Simulation summary

2H-CuYO₂, +1.6% biaxial strain in (101̄0), no Poisson relaxation; HSE06; calculated band gap: 4.00 eV; vs measured: unstrained CuYO2 (phase not stated): optical gap = 3.5 eV
rhombohedral Zn₄CdO₅ (R3m), (0001)-plane biaxial strain: +1%; PBEsol; lowest optical phonon at the zone centre (negative if imaginary): 37.91 cm⁻¹
triclinic GaTlAg₂SSe₃ (P1); r²SCAN+D3(BJ)-ATM+SOC; volume: 25.5 Å³ per atom
BeTe (P42/mnm), +2% uniaxial strain along [110]; r²SCAN+D4; energy relative to the unstrained cell: 1.716 meV/atom; uniaxial stress, positive in tension: 1.193 GPa
TaMoSe2Te2 (P3m1), +0.8% biaxial strain in the (0001) plane; BEEF-vdW; density of states within about 0.2 eV of the Fermi level: 0.500 states/eV per atom; energy relative to the unstrained cell: 1.380 meV/atom; mean in-plane stress, positive in tension: 1.205 GPa
monoclinic ZnCa₂O₃ (P2₁/m); PBEsol; volume: 12.2 Å³ per atom
tetragonal CdAgCaSi₂ (I4̄m2); rev-vdW-DF2; volume: 20.1 Å³ per atom
CdGeAs2 (P-4m2); r²SCAN; bulk modulus: 60 GPa; vs measured: CdGeAs2 (I-42d): bulk modulus = 69.7 GPa